ordered Hf$_{1.5}$Zr$_{0.5}$O (#74) by r2SCAN+D3(BJ)-ATM (remark: doubtful: the cell and its end members may not have kept one structure) => formation energy referenced to the P42/mnm phases of Zr$_{2}$O and Hf$_{2}$O 1.030 meV/atom